Computed values

With r2SCAN+rVV10, we obtain for Mo8N5 (space group P-4m2) (on the lattice of Ti8N5) a density of states within about 0.4 eV of the Fermi level of 0.557 states/eV per atom.

With RPBE, we obtain for SnAu2In (space group F-43m) (with the lattice vectors of AgAu2Sn) a density of states within about 0.2 eV of the Fermi level of 0.457 states/eV per atom and a mean Fermi velocity of 11.22 10⁵ m/s.

Calculations on ordered Mo0.75W0.25Te2 (space group Imm2) (biaxially strained by +1% in the (010) plane) with rev-vdW-DF2 yield a hole mass (harmonic mean over directions) of 1.379 m_e, an energy relative to the unstrained cell of 2.233 meV/atom and a mean in-plane stress, positive in tension of 1.459 GPa.

With vdW-DF2, we obtain for B4Ge (space group R-3m) a volume of 10.5 Å³ per atom.

With DFT-PBE, we obtain for ordered W0.5Mo0.5O3 (space group P4/mmm) (P4/mmm atomic arrangement with 33% mixed pairs) a volume of 14.0 Å³ per atom.

With DFT-PBE, we obtain for Cu3NiIr2 (space group P-3m1) a volume of 12.9 Å³ per atom.

Calculations on MnO (space group R-3m) (+2% uniaxial strain along [11-20], other dimensions held) with DFT-PBEsol yield a hole mass (harmonic mean over directions) of 0.711 m_e, a largest spin moment on one atom of 4.277 μB, an energy relative to the unstrained cell of 2.976 meV/atom and a uniaxial stress, positive in tension of 4.949 GPa. As measured, unstrained MnO (NaCl type, rhombohedrally distorted, R-3m) has an ordered moment of 4.7 μB (for Mn).

Calculations on an ultrathin sheet of ordered Bi2Te1.5Se1.5 (strained +2.25% along both in-plane axes) with HSE06@PBE yield an ionization potential of 6.04 eV.

Calculations on Cr2Mo2CN3 (space group P-6m2) (P-6m2 atomic arrangement with 20% mixed pairs) with DFT-PBEsol yield a density of states within about 0.4 eV of the Fermi level of 0.519 states/eV per atom and an energy relative to the P3m1 order of -0.470 meV/atom.

With r2SCANh, we obtain for SrFe2HfO6 (space group R3) (+3% biaxial strain in the (0001) plane) a net magnetic moment of 0.00 μB per atom.

With DFT-PBE, we obtain for a sheet of WSTe (remark: doubtful) an ionization potential of 5.24 eV.

With DFT-PBEsol, we obtain for ScInO3 (space group C2/m) (with the lattice vectors of InGaO3) a mean electron effective mass of 0.43 electron masses.

Calculations on ordered Nb0.5Ta0.5 (space group R-3m) (with the lattice vectors of NbMo) with WC yield a computed band gap of 0.00 eV.

Calculations on YLa5O9 (space group Cm) (-3.6% biaxial strain in (010), no Poisson relaxation) with DFT-PBEsol yield an energy relative to the unstrained cell of 37.36 meV/atom and a mean in-plane stress, positive in tension of -11.32 GPa.

Calculations on Mg2SnSiN4 (space group I-4) with DFT (LDA) yield a formation energy of -1.05 eV per atom.

Calculations on an ultrathin sheet of BiSbSTe2 with PBEsol+D3(BJ) (remark: doubtful) yield an electron affinity of 4.05 eV.

Calculations on Ga3PAs2 (space group I-4m2) with PET-OMAD-S (machine-learned potential) yield a volume of 21.8 Å³ per atom.

With DFT-PBE, we obtain for Sn2BiLiO6 (space group P4/mmm) a mean electron effective mass of 0.35 electron masses.

With SevenNet-0 (machine-learned potential), we obtain for an ultrathin sheet of CuO (copper monoxide) (with the lattice vectors of SnO) (remark: doubtful) a lowest optical phonon at the zone centre (negative if imaginary) of 214.3 cm⁻¹.

With DFT-r2SCAN, we obtain for SnGe2O6 (space group C222) (under 4 GPa) a mean electron effective mass of 0.42 electron masses.

With DFT-r2SCAN, we obtain for NiCo5Fe6 (space group Cmmm) (biaxially strained by +1% in the (001) plane) a lattice constant a of 4.059 Å, a lattice constant b of 12.17 Å, a lattice constant c of 5.606 Å, a density of 8.253 g/cm³, a mean distance to the nearest neighbour of 2.458 Å and a shortest distance from Co to its first shell of neighbours of 2.455 Å.

Calculations on Nb8CN7 (space group P-3m1) ([1-100]–[0001] shear strain: +4.5%) with DFT-PBE yield a density of states within about 0.4 eV of the Fermi level of 0.280 states/eV per atom, an energy relative to the unstrained cell of 12.19 meV/atom and a shear stress of 7.938 GPa.

Calculations on chalcopyrite-type zinc silicon diphosphide with DFT-PBE yield a computed smallest direct gap of 1.357 eV. Measurements on it find a smallest direct gap of 2.96 eV (chalcopyrite, 298 K, at Gamma).

Calculations on Mo2NbW (space group P2/m) with PET-OMAD-S (machine-learned potential) yield a lowest optical phonon at the zone centre (negative if imaginary) of 151.7 cm⁻¹.

With DFT-r2SCAN, we obtain for TaSi3C4 (space group P3m1) (+1.5% uniaxial strain along [11-20]) a density of states within about 0.4 eV of the Fermi level of 0.132 states/eV per atom, an energy relative to the unstrained cell of 3.066 meV/atom and a uniaxial stress, positive in tension of 5.913 GPa.

Calculations on VAlCd4O8 (space group P2/m) with RPBE yield a computed band gap of 0.51 eV.

Calculations on MnTiLa2O6 (space group P4/mmm) with DFT-PBEsol yield a net magnetic moment of 0.31 μB per atom.

With RPBE, we obtain for InCoNi (space group P63/mmc) a density of states within about 0.2 eV of the Fermi level of 1.361 states/eV per atom, a spin polarisation near the Fermi level of -59.89 % and a largest spin moment on one atom of 1.204 μB.

Calculations on TaLuN2F2 (space group P-4m2) with rev-vdW-DF2 (remark: doubtful: it includes the strain energy of another functional's geometry) yield a formation energy of -2.36 eV per atom.

With HSE06@PBE, we obtain for SnGe2S3 (space group Cm) a computed smallest direct gap of 0.718 eV.

With DFT (LDA), we obtain for Al2NiTa (space group I-4m2) (under uniaxial strain of +1% in the [110] direction) a lattice constant a of 3.762 Å, a lattice constant c of 7.937 Å, a density of 8.680 g/cm³, a mean distance to the nearest neighbour of 2.648 Å, a shortest distance from Ni to its first shell of neighbours of 2.648 Å and a longest distance from Ni to its first shell of neighbours of 2.734 Å.

Calculations on ordered Ag3CrO4Br0.5Cl0.5 (space group P4mm) with revTPSS (remark: doubtful) yield a hole mass (harmonic mean over directions) of 1.001 m_e.